DFT results

Compound, Functional, Remark, Sheet concentration Ns [10¹²/cm²], Average potential barrier height [eV], Lowest buckling distance among the nitride planes [angstrom], Depth of the two-dimensional electron gas [angstrom], Subband splitting energy [eV]
eight-monolayer aluminum nitride barrier between NbN and −2.4%-strained GaN with indium in channel plane 3, LDA, planes in order from the GaN, 20.4, 1.95, 0.58, 5.63, 1.21
TiN/AlN (11 ML)/GaN at +0% strain with In in plane 4 of the channel, DFT-PBEsol, planes in order from the GaN, 25.9, 1.78, 0.56, 7.57, 1.00
"TiC on GaN with a 14-plane AlN interlayer (strain −0.4%, indium in plane no. 2 of the channel)", DFT-PBEsol, planes in order from the GaN, 22.5, 2.14, 0.57, 3.60, 0.876